First-principles data

When AlAsInSb [Pm, no. 6] (+2.25% uniaxial strain along [100]) is calculated with r2SCAN meta-GGA, the longest center-to-vertex distance in the As coordination polyhedron is 2.733 Å.

When InB5As6 [Amm2] (at 3 GPa) is calculated with rev-vdW-DF2, the longest center-to-vertex distance in the As coordination polyhedron is 2.082 Å and the (V − V0)/V0 is -8.480 %.

We ran GGA-PBE on AlAs3Ga5P3 [Pm, no. 6] (+3.6% biaxial strain in the (010) plane) and found that its longest center-to-vertex distance in the As coordination polyhedron is 2.563 Å and its out-of-plane strain normal to (010) is -1.505 %.

We ran GGA-PBEsol on In6P5As [Cm] (+1% uniaxial strain along [001]) and found that its longest center-to-vertex distance in the As coordination polyhedron is 2.620 Å and its avg. transverse strain εT is -0.280 %.